Computed values

gamma-MnO(OH) (P21/c) by r2SCAN+U => formation energy per atom -1.69 eV atom⁻¹ [experiment: formation enthalpy = -577 kJ/mol (monoclinic, 298 K)]